First-principles data

Crystal & System & Theory & Remark & Result \\
\hline
InGaZnO4 (amorphous, low density, 5.53 g/cm³) & 24 Ga atoms, non-defective cell, melt-quench realization 1 & r²SCAN with semicore states & such values missed their lab check; a learned potential made the glass & mean absolute ⁷¹Ga quadrupolar coupling constant C_Q over all sites 16.8 MHz; mean absolute ⁷¹Ga C_Q of the 20 GaO4 sites 16.5 MHz; mean absolute ⁷¹Ga C_Q of the 4 GaO5 sites 18.4 MHz \\
Ga2O3 with an amorphous structure & 72 Ga atoms, non-defective cell, melt-quench realization 2 & r2SCAN & such values missed their lab check; a learned potential made the glass & mean absolute ⁷¹Ga quadrupolar coupling constant C_Q over all sites 16.1 MHz; mean absolute ⁷¹Ga C_Q of the 32 GaO4 sites 18.1 MHz; mean absolute ⁷¹Ga C_Q of the 35 GaO5 sites 14.6 MHz; mean absolute ⁷¹Ga C_Q of the 5 GaO6 sites 14.0 MHz \\
amorphous In-Ga mixed oxide with a molar In-to-Ga ratio of 3:1 & pristine structure & LAK on r²SCAN geometries & such values missed their lab check; a learned potential made the glass & mean size of the quadrupole coupling C_Q of ⁷¹Ga (highest of 4 quenched samples) 17.6 MHz; scatter (1σ) of the mean size of the quadrupole coupling C_Q of ⁷¹Ga (over 4 quenched samples) 1.1 MHz \\
amorphous 1:3:2 indium-gallium-zinc oxide & 36 Ga atoms, non-defective cell, melt-quench realization 3 & LAK on r²SCAN geometries & such values missed their lab check; a learned potential made the glass & mean absolute ⁷¹Ga quadrupolar coupling constant C_Q over all sites 18.0 MHz; mean absolute ⁷¹Ga C_Q of the 22 GaO4 sites 18.8 MHz; mean absolute ⁷¹Ga C_Q of the 14 GaO5 sites 16.8 MHz \\
amorphous 5:1:3 indium-gallium-zinc oxide & 8 Ga atoms, non-defective cell, melt-quench realization 1 & LAK on r²SCAN geometries & such values missed their lab check; a learned potential made the glass & mean absolute ⁷¹Ga quadrupolar coupling constant C_Q over all sites 16.8 MHz \\
amorphous 2:1:2 indium-gallium-zinc oxide & 14 Ga atoms, non-defective cell, melt-quench realization 3 & r2SCAN & such values missed their lab check; a learned potential made the glass & mean absolute ⁷¹Ga quadrupolar coupling constant C_Q over all sites 15.9 MHz; mean absolute ⁷¹Ga C_Q of the 10 GaO4 sites 17.7 MHz; mean absolute ⁷¹Ga C_Q of the 4 GaO5 sites 11.6 MHz \\
amorphous 1:1:2 indium-gallium-zinc oxide & 18 Ga atoms, non-defective cell, melt-quench realization 2 & r2SCAN & such values missed their lab check; a learned potential made the glass & mean absolute ⁷¹Ga quadrupolar coupling constant C_Q over all sites 15.5 MHz; mean absolute ⁷¹Ga C_Q of the 16 GaO4 sites 16.2 MHz \\
amorphous 2:2:1 indium-gallium-zinc oxide & 28 Ga atoms, non-defective cell, melt-quench realization 1 & HSE06 on r²SCAN geometries & such values missed their lab check; a learned potential made the glass & mean absolute ⁷¹Ga quadrupolar coupling constant C_Q over all sites 17.3 MHz; mean absolute ⁷¹Ga C_Q of the 21 GaO4 sites 17.1 MHz; mean absolute ⁷¹Ga C_Q of the 7 GaO5 sites 18.1 MHz \\
amorphous 3:1:2 indium-gallium-zinc oxide & 12 Ga atoms, non-defective cell, melt-quench realization 6 & r²SCAN with semicore states & such values missed their lab check; a learned potential made the glass & mean absolute ⁷¹Ga quadrupolar coupling constant C_Q over all sites 15.2 MHz; mean absolute ⁷¹Ga C_Q of the 8 GaO4 sites 18.7 MHz; mean absolute ⁷¹Ga C_Q of the 4 GaO5 sites 8.10 MHz \\
amorphous Ga-Zn mixed oxide with a molar Ga-to-Zn ratio of 5:1 & 60 Ga atoms, non-defective cell, melt-quench realization 1 & r²SCAN with semicore states & such values missed their lab check; a learned potential made the glass & mean absolute ⁷¹Ga quadrupolar coupling constant C_Q over all sites 17.2 MHz; mean absolute ⁷¹Ga C_Q of the 29 GaO4 sites 17.1 MHz; mean absolute ⁷¹Ga C_Q of the 31 GaO5 sites 17.4 MHz \\
amorphous 5:1:6 indium-gallium-zinc oxide & 6 Ga atoms, non-defective cell, melt-quench realization 2 & r²SCAN with semicore states & such values missed their lab check; a learned potential made the glass & mean absolute ⁷¹Ga quadrupolar coupling constant C_Q over all sites 20.0 MHz; mean absolute ⁷¹Ga C_Q of the 5 GaO4 sites 19.1 MHz \\
amorphous 1:3:6 indium-gallium-zinc oxide & 21 Ga atoms, non-defective cell, melt-quench realization 1 & LAK on r²SCAN geometries & such values missed their lab check; a learned potential made the glass & mean absolute ⁷¹Ga quadrupolar coupling constant C_Q over all sites 19.0 MHz; mean absolute ⁷¹Ga C_Q of the 18 GaO4 sites 19.2 MHz; mean absolute ⁷¹Ga C_Q of the 3 GaO5 sites 17.8 MHz \\
amorphous 10:1:1 indium-gallium-zinc oxide & 6 Ga atoms, non-defective cell, melt-quench realization 2 & r²SCAN with semicore states & such values missed their lab check; a learned potential made the glass & mean absolute ⁷¹Ga quadrupolar coupling constant C_Q over all sites 14.5 MHz; mean absolute ⁷¹Ga C_Q of the 3 GaO4 sites 15.0 MHz; mean absolute ⁷¹Ga C_Q of the 3 GaO5 sites 14.0 MHz \\
amorphous In-Ga mixed oxide with a molar In-to-Ga ratio of 1:1 & 36 Ga atoms, non-defective cell, melt-quench realization 1 & r2SCAN & such values missed their lab check; a learned potential made the glass & mean absolute ⁷¹Ga quadrupolar coupling constant C_Q over all sites 16.3 MHz; mean absolute ⁷¹Ga C_Q of the 21 GaO4 sites 17.5 MHz; mean absolute ⁷¹Ga C_Q of the 13 GaO5 sites 14.1 MHz \\
amorphous 1:2:1 indium-gallium-zinc oxide & 36 Ga atoms, non-defective cell, melt-quench realization 2 & r2SCAN & such values missed their lab check; a learned potential made the glass & mean absolute ⁷¹Ga quadrupolar coupling constant C_Q over all sites 15.5 MHz; mean absolute ⁷¹Ga C_Q of the 24 GaO4 sites 15.2 MHz; mean absolute ⁷¹Ga C_Q of the 12 GaO5 sites 16.0 MHz \\
amorphous 1:1:4 indium-gallium-zinc oxide & 12 Ga atoms, non-defective cell, melt-quench realization 3 & LAK on r²SCAN geometries & such values missed their lab check; a learned potential made the glass & mean absolute ⁷¹Ga quadrupolar coupling constant C_Q over all sites 13.9 MHz; mean absolute ⁷¹Ga C_Q of the 10 GaO4 sites 12.8 MHz \\
amorphous In-Ga oxide (In:Ga = 2:1) & 24 Ga atoms, defect-free, quenched sample 2 & HSE06 on r²SCAN geometries & such values missed their lab check; a learned potential made the glass & mean absolute ⁷¹Ga quadrupolar coupling constant C_Q over all sites 16.6 MHz; mean absolute ⁷¹Ga C_Q of the 10 GaO4 sites 19.0 MHz; mean absolute ⁷¹Ga C_Q of the 10 GaO5 sites 14.0 MHz; mean absolute ⁷¹Ga C_Q of the 4 GaO6 sites 17.1 MHz \\
amorphous 4:1:1 indium-gallium-zinc oxide & 12 Ga atoms, non-defective cell, melt-quench realization 3 & r2SCAN & such values missed their lab check; a learned potential made the glass & mean absolute ⁷¹Ga quadrupolar coupling constant C_Q over all sites 13.6 MHz; mean absolute ⁷¹Ga C_Q of the 7 GaO4 sites 15.8 MHz; mean absolute ⁷¹Ga C_Q of the 4 GaO5 sites 11.3 MHz \\